Computed values

| formula | case | method | remark | enthalpy of mixing from the two-dimensional end members UO2Br and UO2Cl of the same structure type [meV per atom] |
|---|---|---|---|---|
| Br3ClO8U4 | nanosheet | SevenNet-l3i5 (machine-learned potential) | - | 0.194 |
| U2O4BrCl | sheet | HSE06 | doubtful: it includes the strain energy of another functional's geometry | -0.295 |